{"formula": "Li4S3OH4", "sg": "No. 6", "xc": "r2SCAN", "remark": "doubtful: the cell and its end members may not have kept one structure", "mixing energy relative to LiOH and LiSH in the Ama2 structure [meV/atom]": 23.76}
{"formula": "Li2SOH2", "sg": "No. 31", "xc": "LDA", "remark": "doubtful: it includes the strain energy of another functional's geometry", "mixing energy relative to LiOH and LiSH in the Ama2 structure [meV/atom]": 23.61}